We ran HSE06 on r2SCAN geometries on an O atom (bonded to 1 In, 1 Ga and 1 Zn; 3.74 Å from the defect) at an O vacancy (charge +2; the missing O was bonded to 2 Ga and 1 Zn; nearest metals Zn at 2.6 Å, Ga at 2.9 Å, Ga at 3.0 Å, Zn at 3.1 Å and Zn at 3.2 Å) in amorphous multicomponent oxide with In, Ga and Zn cations in a mole ratio of 1:1:2 (remark: such values missed their lab check; a learned potential made the glass; includes a lasting rearrangement of the glass) and found that its nuclear quadrupole coupling constant C_Q of ¹⁷O is 4.43 MHz.
We ran LAK on r2SCAN geometries on an O atom (bonded to 2 In and 2 Zn; 2.90 Å from the defect) at interstitial H (charge +1; as a hydroxyl; nearest metals Zn at 2.4 Å, Zn at 2.4 Å, Zn at 2.5 Å, Zn at 2.6 Å and In at 2.6 Å) in a-InZnO (In:Zn = 1:2) (remark: such values missed their lab check; a learned potential made the glass) and found that its nuclear quadrupole coupling constant C_Q of ¹⁷O is -2.17 MHz.
When the gas-phase silylation Cu(dmap)2 + SiH2Cl2 → Cu(SiHCl2)(dmap) + Hdmap (Hdmap: 1-dimethylamino-2-propanol, dmap: 1-dimethylamino-2-propoxide) is calculated with PBE0-D3(BJ)//ωB97X-D3(BJ) (remark: not checked against measurements), the transition-state enthalpy (298 K, doublet, step 2 of 2) relative to infinitely separated reactants is 36.1 kJ mol⁻¹.
When the 16 O atoms (those within 4 Å of the defect) at an O vacancy holding one H (charge -1; as H on metal; the missing O was bonded to 1 Ga and 3 Zn; nearest metals Ga at 1.7 Å, Zn at 1.9 Å, Zn at 2.1 Å, Zn at 2.3 Å and Ga at 3.5 Å) in a-GaZnO (Ga:Zn = 1:2) is calculated with DFT (r2SCAN) (remark: not checked against measurements; a learned potential made the glass; metals trap two of the electrons, and in HSE06 such forms are almost never as stable as charge +1; without the cell's charged background, about 0.2 eV higher per unit of positive charge), the site-averaged initial-state O 1s CLBE shift relative to the same sites without the defect is -0.20 eV.
When an O atom (of a hydroxyl; neighbours Ga at 1.92 Å (which has 4 O), Zn at 2.05 Å (3 O), Zn at 2.28 Å (5 O); H at 1.008 Å; 1.01 Å from the defect) at interstitial H (charge -1; as a hydroxyl; nearest metals Ga at 2.3 Å, Zn at 2.4 Å, Ga at 2.5 Å, Ga at 2.5 Å and Zn at 2.7 Å) in amorphous Ga-Zn oxide (Ga:Zn = 2:1) is calculated with DFT (r2SCAN) (remark: such values missed their lab check; a learned potential made the glass; metals trap two of the electrons; includes a lasting rearrangement of the glass; the sign means little, as η is near 1), the nuclear quadrupole coupling constant C_Q of ¹⁷O is 3.61 MHz and the electric field gradient asymmetry parameter is 0.96.
We ran rev-vdW-DF2 on outward hopping of H at the Si termination of TaSi2(10-12) (1.0 H atoms/nm², from its most stable site 2.15 to 4.3 Å deep to that up to 2.15 Å deep) (remark: not checked against measurements; not the effective barrier, as the route passes a lower minimum that would trap the atom) and found that its energy of the saddle point relative to the starting site, without zero-point energy is 0.39 eV.
When the SnS2/In2Te3 heterobilayer with polar α-In2Se3-type In2Te3 (2×2 on √3×√3 cells, rotated by 30°, the polar layer strained to fit, the polar layer's dipole towards SnS2, which lies on its fourfold side) is calculated with rev-vdW-DF2 (remark: not checked against measurements; rough, as the gap is nearly or fully closed), the valence band maximum with respect to the top-surface vacuum level is -5.456 eV and the conduction band minimum relative to the top vacuum level is -5.536 eV.
When a C atom (bonded to 3 H and Si; one of 3 alike) of intact adsorbed SiHMe3 on am-Al2O3 with a surface F concentration of 7.2 at./nm² (coverage 0.90 per nm²) is calculated with r2SCAN ΔSCF on r2SCAN+rVV10 geometries (remark: its lab check passed, but had no case like this; one small patch, and a learned potential made the glass; the surface is metastable, as it has a lower form), the C 1s binding energy (referenced to the vacuum level of the adsorbate-free surface, calibrated to one measured line) is 290.32 eV.
When an O vacancy neighboring a Hf dopant on an Y site in cubic Y2O3 [Ia-3] (in its lowest form at each charge) is calculated with hybrid DFT (HSE06) (remark: not checked against measurements), the relaxation volume ΔV_rel of the +1 charge state, Fermi energy at the valence band edge is -6.3 Å3, the relaxation volume for q = +1, EF at the CBM is -1.6 Å3, the minimum dE_f/dε over defect orientations for biaxial tensile strain in the (001) plane, q = +1, EF at the VBM is 54 meV/%, the maximum dE_f/dε over defect orientations for biaxial tensile strain in the (001) plane, q = +1, EF at the VBM is 65 meV/%, the strain derivative of the defect formation energy for uniaxial stress along [110] (tensile strain positive), charge state +1, EF at the VBM, minimum over defect orientations is 0 meV/% and the maximum strain derivative of the defect formation energy over orientations, uniaxial tension along [110], charge state +1, Fermi level at the VBM is 44 meV/%.
We ran rev-vdW-DF2 on the band of the antisymmetric C-H stretch of CH3 bonded to N (the highest in wavenumber of 3 such; 2 modes per cell) at the reacting site after the step Ti(NMe2)4 → Ti(NMe2)3* + NMe2* on adsorbate-free Ir(111) (1.0 nm² cell) (remark: not checked against measurements; the product may have lower forms) and found that its IIR per cell (E ⊥ surface) is 0.2 km/mol.
When a Si atom (bonded to 4 Si at 2.34 to 2.35 Å; 2.7 Å from the defect's centre; 7.1 Å into the Si from the Si/SiO2 interface at the channel's lower face) at interstitial H (charge -1; 7.4 Å into the Si from the Si/SiO2 interface at the channel's lower face) in a stack of Hf0.5Zr0.5O2/SiO2 on Si(001) is calculated with PBEsol ΔSCF on HSE06 geometries (remark: atoms' shifts narrowly missed their lab check; one small model of the interface; the frozen core made Si's shifts 12% too large in test molecules), the Si 2p core-level shift relative to the mean binding energy inside defect-free Si is -0.35 eV, the initial-state contribution to the Si 2p core-level shift relative to the mean line position inside the defect-free Si is -0.31 eV and the final-state relaxation part of the Si 2p chemical shift vs. the average line inside defect-free silicon is -0.04 eV.
We ran DFT (r2SCAN) on ZnO (space group P6_3mc) doped with 5.9×10²⁰ cm⁻³ of P replacing 1.39% of the Zn atoms (periodic array of neutral dopants, at the undoped r2SCAN lattice, site symmetry 3m, no spin-orbit coupling) (remark: the same calculation in HSE06 missed its lab check) and found that its rigid-band blue shift of the absorption edge of the undoped host at the same electron density is 1.648 eV, its m*e,opt of the undoped host in the RBA at matched carrier density is 0.523 m₀ and its ħω_p (unscreened, undoped host in the RBA, equal electron density) is 2.16 eV.
When a C atom (bonded to 3 H and C) of intact adsorbed acetic acid on bare Cu2O (111) substrate (coverage 0.81 per nm²) is calculated with r2SCAN ΔSCF on r2SCAN+rVV10 geometries (remark: not checked against measurements; another termination may be more stable; the surface is metastable, as it has a lower form; includes a rearrangement of the slab), the initial-state contribution to the C 1s core-level shift relative to C bonded to 3 H and C in gas-phase AcOH is 0.89 eV.
When a near-interface Si vacancy in SiO2/Si0.5Ge0.5(001) with the Si0.5Ge0.5 strained to match Si (4.9 Å into the Si0.5Ge0.5 from interface 1, at a site bonded to 2 Ge + 2 Si) is calculated with hybrid DFT (HSE06) (remark: one site in one model), the total spin moment in charge state -1 is 1 μ_B, the shortest Si-Ge internuclear distance across the vacancy with the defect in charge state -1 is 2.83 Å and the peak single-atom spin from Hirshfeld population analysis, on Si, in the -1 charge state is 0.30 μ_B.
When the O self-interstitial neighboring an Al dopant on a Zn site in InGaZnO4 [P2/m] (with its cations ordered, net spin 1 μB at charge 0 and 0 μB at charge -1) is calculated with DD-r2SCAN (remark: one charge is never the lowest (negative U)), the acceptor ionization energy (0/1-) is 2.40 eV and the (0/1-) acceptor level below the conduction band is 1.69 eV.
When a lattice In atom given an initial recoil energy in InP [F-43m] (bonded to 4 P, 144-atom cell at 0 K, kicked along [-1 -0.72 0.65], 11° from pointing at a bonded neighbour, on a line that passes 0.5 Å from the P atom 2.5 Å ahead, one trajectory after a recoil of 17.2 eV) is calculated with r2SCAN molecular dynamics, the PKA kinetic energy at t = 834.49 fs is 0.11 eV.
When one Mn adatom at the A step of Ti(0001), the step with a square microfacet is calculated with r2SCAN+rVV10 (remark: this method missed its lab check on metal adatoms; the adatom is metastable, as it's lower once it enters or rearranges the surface; functionals disagree on its spin), the adsorption energy of the adatom attached to the step from the lower terrace, free-atom reference (negative = bound) is -3.620 eV.
When V(NH2OH)(H2O)5³⁺ (aq) (octahedral, triplet, ligand bound by 1 O on N, protonated at amine N; ligand, in any protonation state: hydroxylamine) is calculated with ωB97M-V/SMD//B3LYP-D4 with no outer waters, the ε_HOMO is -10.767 eV, the LUMO energy (may be a diffuse state) is -0.931 eV, the ΔE_solv (continuum model) is -1884.1 kJ mol⁻¹ and the dipole moment μ about the centre of mass is 5.99 D.
When one He atom in La2O3 glass (at one cell's lowest site, centred 2.8 Å from the nearest atom of the undisturbed glass, closest contact He to La 2.82 Å) is calculated with PBE0-D3(BJ) on r2SCAN+rVV10 geometries (remark: not checked against measurements; a learned potential made the glass), the ΔE_sol (free gas → dissolved state, negative if exothermic) is 0.02 eV.
We ran HSE06 on r2SCAN geometries on a Zn atom (neighbours O at 1.92, 1.95, 1.99 and 2.12 Å; nearest metal Ga at 2.87 Å; 2.28 Å from the defect) at an O vacancy with one H 2.2 Å away (charge 0; as H on metal; the missing O was bonded to 4 Zn; the metals nearest to the vacant site are Zn at 1.5 Å, Zn at 2.3 Å, Zn at 2.9 Å, Zn at 3.1 Å and Zn at 3.2 Å) in amorphous multicomponent oxide with In, Ga and Zn cations in a mole ratio of 1:1:4 (remark: not checked against measurements; a learned potential made the glass; it may ionize in a larger cell; the isotropic part lacks core polarization; this form is never the stable one in HSE06) and found that its ⁶⁷Zn Fermi contact coupling constant is 17.8 MHz, its smallest-magnitude principal value of the ⁶⁷Zn hyperfine tensor is 15.7 MHz, its principal value of A(⁶⁷Zn) with the second-largest magnitude is 16.2 MHz and its largest-magnitude ⁶⁷Zn A-tensor principal component is 21.5 MHz.
When an O atom (bonded to 1 In and 3 Zn; 2.99 Å from the defect) at an O vacancy (charge +2; the missing O was bonded to 2 In and 1 Zn; nearest metals In at 2.4 Å, In at 2.4 Å, Zn at 2.7 Å, Zn at 3.0 Å and Zn at 3.4 Å) in a-InZnO (In:Zn = 1:3) is calculated with DFT (r2SCAN) (remark: such values missed their lab check; a learned potential made the glass), the nuclear quadrupole coupling constant C_Q of ¹⁷O is 2.35 MHz and the electric field gradient asymmetry parameter is 0.47.
When a surface Zn atom (bonded to 3 O, and to C of the adsorbate; 0.3 Å above the adsorbate-free surface's top heavy atom) beside the adsorbed product of the step AlMe2(OiPr) → AlMe(OiPr)* + Me* on unfunctionalized (10-10) face of ZnO in the wurtzite structure (coverage 0.75 per nm²) is calculated with PBEsol ΔSCF on r2SCAN+rVV10 geometries (remark: its lab check passed, but had no case like this; its calibration, in a metal, may not carry over; the product may have lower forms), the Zn 2p3/2 binding energy (referenced to the vacuum level of the adsorbate-free surface, calibrated to one measured line) is 1025.99 eV.
When splitting of W(CH2)(CH3)5* into co-products W(CH3)5* and CH2* on the (110) face of tungsten is calculated with rev-vdW-DF2, the zero-point energy correction to the forward activation energy is -0.05 eV.
When an O atom (neighbours Ga at 1.84 Å (which has 5 O), Ga at 1.90 Å (3 O), Ga at 2.04 Å (5 O); 3.22 Å from the defect) at an O vacancy holding one H (charge 0; as H on metal; the missing O was bonded to 3 Ga; nearest metals Ga at 1.9 Å, Ga at 2.1 Å, Ga at 2.3 Å, Ga at 3.1 Å and Ga at 3.1 Å) in amorphous Ga2O3 is calculated with LAK on r2SCAN geometries (remark: not checked against measurements; a learned potential made the glass; this form is never the stable one in HSE06), the ¹⁷O Fermi contact term is -137 MHz, the ¹⁷O hyperfine coupling Axx (smallest-magnitude principal value) is -125 MHz, the principal value of A(¹⁷O) with the second-largest magnitude is -125 MHz and the ¹⁷O hyperfine tensor eigenvalue of greatest magnitude is -162 MHz.